DFT results

intermetallic CaY2MgAu4 [R-3m] by r²SCAN → mean atoms-in-molecules (AIM) charge on Ca 1.37 e, mean atoms-in-molecules (AIM) charge on Y 1.76 e, mean atoms-in-molecules (AIM) charge on Mg 1.55 e, mean atoms-in-molecules (AIM) charge on Au -1.61 e
Ag2SiP2 [I-42d] by r²SCAN → mean atoms-in-molecules (AIM) charge on Ag 0.21 e, mean atoms-in-molecules (AIM) charge on Si 2.12 e, mean atoms-in-molecules (AIM) charge on P -1.27 e
AgMgIn2Te4 (silver magnesium indium telluride) [Fmm2] by r2SCAN+rVV10 → mean atoms-in-molecules (AIM) charge on Ag 0.17 e, mean atoms-in-molecules (AIM) charge on Mg 1.60 e, mean atoms-in-molecules (AIM) charge on In 0.73 e, mean atoms-in-molecules (AIM) charge on Te -0.81 e
intermetallic AgAu3InGa [P21/m] by r²SCAN → mean atoms-in-molecules (AIM) charge on Ag -0.01 e, mean atoms-in-molecules (AIM) charge on Au -0.46 e, mean atoms-in-molecules (AIM) charge on In 0.77 e, mean atoms-in-molecules (AIM) charge on Ga 0.64 e
Ba2Ir3Al9 [C2/c] by r²SCAN → mean atoms-in-molecules (AIM) charge on Ba 1.02 e, mean atoms-in-molecules (AIM) charge on Ir -4.30 e, mean atoms-in-molecules (AIM) charge on Al 1.21 e
TiPdPtCu [F-43m] by r²SCAN → mean atoms-in-molecules (AIM) charge on Ti 1.62 e, mean atoms-in-molecules (AIM) charge on Pd -0.58 e, mean atoms-in-molecules (AIM) charge on Pt -1.18 e, mean atoms-in-molecules (AIM) charge on Cu 0.15 e
Ag3InCl8 (silver indium chloride) [C2/m] by r2SCAN+rVV10 → mean atoms-in-molecules (AIM) charge on Ag 0.78 e, mean atoms-in-molecules (AIM) charge on In 1.73 e, mean atoms-in-molecules (AIM) charge on Cl -0.51 e
ordered Hf0.9375Zr0.0625 [P-6m2] by r²SCAN → mean atoms-in-molecules (AIM) charge on Hf -0.03 e, mean atoms-in-molecules (AIM) charge on Zr 0.50 e